DFT results

N substituting for O near the a-SiO2/a-InGaZnO4 interface, depth in a-InGaZnO4 = 6.3 Å, relative to interface 2 by TASK (remark: one site in one model; shallow levels aren't counted; includes a wider rearrangement of the stack; a more oxidized form may be more stable; its depth differs with its charge) => stable charge with the Fermi level at the VBM of amorphous InGaZnO4 5 e, stable charge with the Fermi level at the CBM of amorphous InGaZnO4 -1 e
N substituting for O near the a-Al2O3/a-InGaZnO4 interface, depth in a-InGaZnO4 = 2.7 Å, relative to interface 2 by r²SCAN (remark: one site in one model; shallow levels aren't counted; the defect moves or rebonds away from this site; includes a wider rearrangement of the stack; a more oxidized form may be more stable) => stable charge with the Fermi level at the VBM of amorphous InGaZnO4 5 e